DFT results

HSE06 gives a (101) film of BaSr2In3 (about 8 Å thick ({310} on the underlying cubic axes), with Al for the outermost In) a near-Fermi-level density of states (DOS, window half-width ≈ 0.2 eV) of 0.481 states/eV per atom.
HSE06 predicts that the (11-20) surface of Pt2AgB in R3m (9.1 Å film) has a near-Fermi-level density of states (DOS, window half-width ≈ 0.2 eV) of 0.241 states/eV per atom.
r2SCAN+rVV10 predicts that the (11-20) surface of Ag2Al2Cu in R3m (5.7 Å thick layer) has a near-Fermi-level density of states (DOS, window half-width ≈ 0.2 eV) of 0.212 states/eV per atom.
BEEF-vdW predicts that the (110) surface of V5WRu4 in P4/mmm (6.3 Å film) has a near-Fermi-level density of states (DOS, window half-width ≈ 0.2 eV) of 1.004 states/eV per atom.
MS-B86bl gives LaYCu2 in Fm-3m a near-Fermi-level density of states (DOS, window half-width ≈ 0.2 eV) of 0.726 states/eV per atom and a ⟨v_F⟩ of 4.115 10⁵ m/s.
PBEsol gives a slab cut parallel to the (110) plane of CaSr3Zn2 (around 8 angstroms thick, outermost calcium swapped out for cadmium) a near-Fermi-level density of states (DOS, window half-width ≈ 0.2 eV) of 0.918 states/eV per atom.
PBEsol predicts that the (010) surface of HfIrAl2 in Cmcm (14.3 Å film) has a near-Fermi-level density of states (DOS, window half-width ≈ 0.2 eV) of 0.415 states/eV per atom.
r²SCAN gives the (110) surface of MgPdZnZr in F-43m (4.6 Å thick layer) a near-Fermi-level density of states (DOS, window half-width ≈ 0.2 eV) of 0.608 states/eV per atom.
PBEsol gives a slab cut parallel to the (010) plane of Ag2Ba4N (film thickness ~12 Å, plane indexed on the ordered lattice, Sr replacing the outermost Ba atoms) a near-Fermi-level density of states (DOS, window half-width ≈ 0.2 eV) of 0.834 states/eV per atom.
r²SCAN gives the (110) surface of Al3RhRu2 in P4/mmm (4.2 Å thick layer) a near-Fermi-level density of states (DOS, window half-width ≈ 0.2 eV) of 0.917 states/eV per atom.
HSE06 predicts that the (110) surface of AlBa2 in C2/m (8.8 Å thick layer) has a near-Fermi-level density of states (DOS, window half-width ≈ 0.2 eV) of 0.904 states/eV per atom.
r²SCAN predicts that the (110) surface of Ru4RhPt3 in P4mm (5.7 Å film) has a near-Fermi-level density of states (DOS, window half-width ≈ 0.2 eV) of 1.247 states/eV per atom.
PBEsol predicts that the (001) surface of Rh2AsSb in P21/c (8.7 Å film) has a near-Fermi-level density of states (DOS, window half-width ≈ 0.2 eV) of 0.621 states/eV per atom.
PBEsol predicts that the (11-20) surface of AsBiHf4P2 in P-6m2 (9.3 Å thick layer) has a near-Fermi-level density of states (DOS, window half-width ≈ 0.2 eV) of 0.473 states/eV per atom.
HSE12s gives a slab cut parallel to the (101) plane of Ga3Zr5 (around 7 angstroms thick, outermost gallium swapped out for aluminum) a near-Fermi-level density of states (DOS, window half-width ≈ 0.2 eV) of 0.924 states/eV per atom.
PBEsol gives a slab cut parallel to the (110) plane of AlNi2Ta (roughly 13 angstroms thick) a near-Fermi-level density of states (DOS, window half-width ≈ 0.2 eV) of 0.644 states/eV per atom.
PBEsol predicts that the (11-20) surface of Ag6AlIn in R-3 (7.6 Å thick layer) has a near-Fermi-level density of states (DOS, window half-width ≈ 0.2 eV) of 0.336 states/eV per atom.
rVV10 predicts that a sheet of Co2NiTe6 in P-31m (1 layer) (remark: doubtful: the k-mesh, or the interpolation on it, may be too coarse) has a near-Fermi-level density of states (DOS, window half-width ≈ 0.2 eV) of 0.472 states/eV per atom.
r2SCAN+SOC gives the (100) surface of Ga2LaPdSi in Imm2 (6.3 Å thick layer) a near-Fermi-level density of states (DOS, window half-width ≈ 0.2 eV) of 0.623 states/eV per atom.
HSE06 predicts that the (100) surface of As3CuGe2 in Imm2 (5.9 Å thick layer) has a near-Fermi-level density of states (DOS, window half-width ≈ 0.2 eV) of 0.309 states/eV per atom.
r2SCAN+rVV10 gives the (010) surface of ScSeTe in Cmcm (14.5 Å thick layer) a near-Fermi-level density of states (DOS, window half-width ≈ 0.2 eV) of 0.783 states/eV per atom.
GAM gives the (11-20) surface of Br6MnRbV in P312 (13.3 Å thick layer) a near-Fermi-level density of states (DOS, window half-width ≈ 0.2 eV) of 0.574 states/eV per atom, a spin polarisation near the Fermi level of 100 % and a largest single-site spin moment (m_max) of 4.521 μB.
HSE06 gives the (100) surface of Ge2HfNi in P4/nmm (3.8 Å thick layer) (remark: doubtful) a near-Fermi-level density of states (DOS, window half-width ≈ 0.2 eV) of 0.626 states/eV per atom.
r2SCAN+SOC predicts that the (10-10) surface of IrPt2 in P-3m1 (7.2 Å thick layer) (remark: doubtful) has a near-Fermi-level density of states (DOS, window half-width ≈ 0.2 eV) of 1.242 states/eV per atom.
r²SCAN gives the (110) surface of BaBi2In3 in C2/m (10.6 Å thick layer) a near-Fermi-level density of states (DOS, window half-width ≈ 0.2 eV) of 0.356 states/eV per atom.
r²SCAN predicts that a slab cut parallel to the (101) plane of GeZr2 (around 10 angstroms thick, outermost germanium swapped out for iron) has a near-Fermi-level density of states (DOS, window half-width ≈ 0.2 eV) of 0.870 states/eV per atom.
PBEsol gives the (100) surface of CoTa5 in C2/m (19.2 Å thick layer) a near-Fermi-level density of states (DOS, window half-width ≈ 0.2 eV) of 1.000 states/eV per atom.
r²SCAN predicts that the (010) surface of Au3Sb2 in Pbam (4.2 Å thick layer) (remark: doubtful) has a near-Fermi-level density of states (DOS, window half-width ≈ 0.2 eV) of 0.315 states/eV per atom.
WC predicts that the (100) surface of FePt2Ti in I4/mmm (7.7 Å thick layer) (remark: doubtful) has a near-Fermi-level density of states (DOS, window half-width ≈ 0.2 eV) of 0.948 states/eV per atom, a spin polarisation near the Fermi level of -54.84 % and a largest single-site spin moment (m_max) of 3.111 μB.
BEEF-vdW gives Hf2RuRh in Fm-3m a near-Fermi-level density of states (DOS, window half-width ≈ 0.2 eV) of 0.762 states/eV per atom and a ⟨v_F⟩ of 4.008 10⁵ m/s.
BEEF-vdW predicts that the (010) surface of Co2Ga5La in Immm (6.8 Å thick layer) has a near-Fermi-level density of states (DOS, window half-width ≈ 0.2 eV) of 0.484 states/eV per atom.
WC predicts that the (111) surface of Se in Pm-3m (9.7 Å thick layer) (remark: doubtful) has a near-Fermi-level density of states (DOS, window half-width ≈ 0.2 eV) of 0.458 states/eV per atom.